Ca2MgRh3, (10-10) film, about 10 Å thick (on the ordered crystal's own axes) by HISS => work function φ 3.0 eV
InNi$_{2}$La (space group P6$_{3}$/mmc), (10$\bar{1}$0) facet, 11.5-Å-thick slab by r2SCAN => work function φ 3.3 eV